Computed values

CuAgIn2Se4 [I-4, No. 82]; hybrid DFT (HSE06) (remark: doubtful: it includes the strain energy of another functional's geometry); mixing enthalpy with respect to I-42d CuInSe2 and I-42d AgInSe2 6.098 meV/atom